Computed values

Task: estimate the GGA-PBEsol result for Bi₂HgMgLi₂ (No. 115).
Answer: bulk modulus 35 GPa

Q: What does GGA-PBEsol give for NbTi₃N₄ (No. 221)?
A: The bulk modulus is 309 GPa.

Q: What does PET-OMat-S (machine-learned potential) give for AlGa₃P₂Sb₂ (No. 156)?
A: The bulk modulus is 56 GPa.

Q: What does SevenNet-l3i5 (machine-learned potential) give for Zn₂SrCs₂S₄ (No. 12)?
A: The bulk modulus is 23 GPa.

Task: estimate the PET-OMAD-S (machine-learned potential) result for AuIn2SbTe2 (I-4m2).
Answer: bulk modulus 46 GPa

Task: estimate the GGA-PBEsol result for Mg3Au2Cu (Cmmm).
Answer: bulk modulus 86 GPa

Q: What does PET-OMAD-S (machine-learned potential) give for Ga2AlP2As (Imm2)?
A: The bulk modulus is 74 GPa.

Task: estimate the DFT-LDA result for CoRuZrSc (No. 216).
Answer: bulk modulus 177 GPa

Task: estimate the PET-OMat-S+D3(BJ) (machine-learned potential) result for K2SiH6 (P-3m1).
Answer: bulk modulus 24 GPa

Task: estimate the DFT-LDA result for Zn₃CdSe₃Te (No. 25).
Answer: bulk modulus 63 GPa

Q: What does GGA-PBEsol give for Ga3AlP3Sb (R3m)?
A: The bulk modulus is 72 GPa.

Task: estimate the GGA-PBEsol result for ZrTiZn4 (F-43m).
Answer: bulk modulus 119 GPa